## francium platinum hydride (Fr2PtH4) in I4/mmm
PET-MAD-S 1.6 (machine-learned potential) results
lowest optical phonon at the zone centre (negative if imaginary): 29.91 cm⁻¹